Computed values

At the r²SCAN level, InAs:N (F-43m, N_N = 5.6×10²⁰ cm⁻³, 3.12% of As sites) (neutral dopants periodically arranged on sites of -43m symmetry, undoped lattice constants from r2SCAN+rVV10) (remark: not checked against measurements) shows an average N nearest-neighbor distance of 2.260 angstrom, a N displacement from the substitutional site of 0.00 angstrom and an average nearest-neighbor distance of the replaced atom in the undoped crystal of 2.634 angstrom.